Computed values

We ran DFT-r2SCAN on tetragonal Heusler MnRh₂Sb and found that its majority-minus-minority spin polarisation of the current is 29 %, its minimum plasma energy ħω_p over all directions is 4.09 eV, its maximum plasma frequency over all directions is 7.47 eV, its ρλ is 12.8 10⁻¹⁶ Ω m², its ρ0λ along the optimal transport axis is 6.7 10⁻¹⁶ Ω m² and its highest ρλ among the transport axes is 23.8 10⁻¹⁶ Ω m².